{"compound": "Tl2CdCl4", "space_group": "Fd-3m", "method": "r2SCAN+rVV10", "magnetization M [Bohr magnetons per atom]": 0.0}
{"compound": "RbAuTe", "space_group": "P63/mmc", "method": "GGA-PBE", "magnetization M [Bohr magnetons per atom]": 0.0}
{"compound": "NaVMoO6", "space_group": "P21/m", "method": "r2SCAN+rVV10", "magnetization M [Bohr magnetons per atom]": 0.0}
{"compound": "LiTaN2", "space_group": "I41/amd", "method": "r2SCAN meta-GGA", "magnetization M [Bohr magnetons per atom]": 0.0}
{"compound": "cubic perovskite RbPaO3", "method": "r2SCAN+rVV10", "magnetization M [Bohr magnetons per atom]": 0.0}
{"compound": "CsMoO3(OH)", "space_group": "P21/c", "method": "r2SCAN meta-GGA", "magnetization M [Bohr magnetons per atom]": 0.0}
{"compound": "PbBr3", "space_group": "P21/c", "method": "r2SCAN+rVV10", "magnetization M [Bohr magnetons per atom]": 0.0}
{"compound": "Ni2ZrAl", "space_group": "Fm-3m", "method": "GGA-PBE", "magnetization M [Bohr magnetons per atom]": 0.0}
{"compound": "Y2Be2GeO7", "space_group": "P-421m", "method": "r2SCAN meta-GGA", "magnetization M [Bohr magnetons per atom]": 0.0}
{"compound": "PdPtCu", "space_group": "P3m1", "method": "r2SCAN meta-GGA", "magnetization M [Bohr magnetons per atom]": 0.0}
{"compound": "MoNiP", "space_group": "P-62m", "method": "r2SCAN meta-GGA", "magnetization M [Bohr magnetons per atom]": 0.0}
{"compound": "CdI2-type CoO2", "method": "r2SCAN meta-GGA", "remark": "the magnetic order is undecided", "magnetization M [Bohr magnetons per atom]": 0.0}